DFT results

r2SCAN+rVV10 predicts that the reaction butanal → C4H7O* + H* (by C-H scission, on the surface's metal atoms) on clean TiN(100) (1.16 nm² cell) (remark: not checked against measurements) has an E(adsorbed products) − E(separated reactants) of -1.45 eV.